| crystal | space group | case | theory | remark | result |
|---|---|---|---|---|---|
| Ge(100)-(2×1) with one OH and one H on each dimer, all OH on the same side of the dimer row, after replacing 3.1 OH per nm² by Cl | - | reaction OH(surface) + 1/2 Cl2(g) → Cl(surface) + 1/2 O2(g) + 1/2 H2(g), lateral cell area of 1.28 nm² | RPBE//r2SCAN+rVV10 | r2SCAN+rVV10 missed its lab check on metals | cumulative average reaction energy up to this coverage, starting from zero 0.88 eV |
| InMe3 adsorbed on GaAs(110), with one OH on each top Ga and one H on each top As | - | coverage 0.74 per nm², intact | r2SCAN+rVV10 | not checked against measurements; the surface is metastable, as it has a lower form; at best metastable, as a reacted form is lower in r2SCAN+rVV10 | adsorption energy, negative when adsorption is favourable -1.12 eV |
| ZrB$_{2}$ (zirconium diboride) | P6/mmm | vacancy-mediated migration of Ge, substitutional on the Zr site, paired with V_Zr | RPBE on r2SCAN geometries | not checked against measurements; may not be converged with the cell's size | impurity–vacancy binding energy (positive if attractive) 0.54 eV |
| amorphous multicomponent oxide with In, Ga and Zn cations in a mole ratio of 3:2:1 | - | Zn atom (bonded to 5 O; 2.46 Å from the defect) at interstitial H (charge +1; as a hydroxyl; nearest metals Ga at 2.2 Å, Ga at 2.4 Å, Zn at 2.5 Å, In at 3.0 Å and In at 3.0 Å) | r2SCAN | such values missed their lab check; a learned potential made the glass | C_Q(⁶⁷Zn) -11.1 MHz; quadrupole asymmetry parameter η 0.18 |
| ZrSSe/ZrS$_{2}$ heterobilayer, ZrSSe top layer (Se-Zr-S from below) offset by 1/6 of the cell's long diagonal from AbC CbA stacking | - | sites lettered from the bottom, anions upper-case, strained to a shared lattice, AbC AcB at 1/3 | r2SCAN+rVV10 | not checked against measurements | energy referenced to the AbC AcB stacking order 39.52 meV per unit cell; vertical separation between the closest atomic planes of neighboring layers 3.406 Å; potential step (top vacuum minus bottom vacuum) 84.4 mV |
| a Ge dangling bond (backed by two Ge and one Si) near the interface of SiO2 on relaxed Si0.25Ge0.75(001) | - | 0.5 Å into the Si0.25Ge0.75 from interface 2, total charge 0, reaction: Ge• + HF → Ge-F + H | RPBE | one path at one site in one model; not checked against measurements | reaction energy referenced to isolated reactants, with the products fully separated 1.35 eV |
| (2×2)-O/Ir(111), 0.25 ML in fcc hollow sites | - | band of the twist of CH2 bonded to C and Ir (mixed with the bend of CH bonded to two C and Pt; one mode per cell) at the reacting site after the step Pt(MeCp)Me3 → C9H15Pt* + H* (Pt(MeCp)Me3 dissociates at a C-H bond of the ring's methyl), lateral cell size 1.0 nm² | r2SCAN+rVV10 | the product may have lower forms | share of the assigned vibration in the band 49 % |
| hydroxyl-covered α-Al$_{2}$O$_{3}$(1-102) bearing 4.1 bridging and 4.1 terminal OH per nm² | - | Cl atom (bonded to Al of the surface; accepting an H bond from O) of reacted HCl (split into Cl (on Al) and H (on O)), coverage 0.82 × 10¹⁴ cm⁻² | HSE06 ΔSCF on r2SCAN+rVV10 geometries | its lab check passed, but had no case like this; other products may be lower | binding energy E$_{b}$ of the chlorine 2p3/2 level with respect to the vacuum level of the surface without adsorbates (calibrated to one measured line) 203.43 eV |
| HfZrO$_{4}$ (HZO) | Pc | H-Y pair (H$_{\mathrm{i}}$–Y$_{\mathrm{Hf}}$), polar orthorhombic, layer-by-layer Hf/Zr ordering on (001), defect charge -2 | r2SCAN | - | Bader charge of one O atom 1.9 Å from the defect center -1.35 e; Bader charge of one O atom 2.0 Å from the defect center -1.33 e; Bader charge of one O atom 2.3 Å from the defect center -1.34 e; Bader charge of one O atom 2.5 Å from the defect center -1.32 e; Bader charge of one Zr atom 2.6 Å from the defect center 2.59 e; Bader charge of one Hf atom 2.7 Å from the defect center 2.60 e |
| surface reaction NH$_{3}$* + Cl* ⟶ NH$_{2}$* + HCl* on the Si/Ti-terminated Ti$_{5}$Si$_{3}$(0001) slab | - | - | optB88-vdW//rev-vdW-DF2 | the same calculation in rev-vdW-DF2 missed its lab check; the program warned about an electronic state | E$_{TS}$ − E$_{IS}$, with the reactants adsorbed separately as the initial state 2.37 eV |
| otherwise H-saturated Ge(001)(2×1) | - | reaction SiHCl3(g) → SiHCl2* + Cl* (dissociative adsorption; SiHCl2 goes to the Ge atom and Cl to the B atom) at the two atoms of one dimer (bare Ge and bare B), 2.56 nm² slab cell | RPBE//r2SCAN+rVV10 | not checked against measurements; its electronic state is in doubt | reaction energy ΔE, separated reactants → product -0.62 eV |
| the aqueous cleavage of the In-N bond of In(OH)2(H2O)-NH2 (a cluster model of InN) by acid hydrolysis with H3O⁺ | - | 3 further explicit waters, etchant at 1 mol/L, hydrolysis | r2SCAN-D4/SMD//B3LYP-D4 | this method missed its lab check; includes the metal's uptake of water; the metal may hold too few waters | Gibbs free energy of the reactant complex relative to the separated reactants at 25 °C -54.5 kJ mol⁻¹ |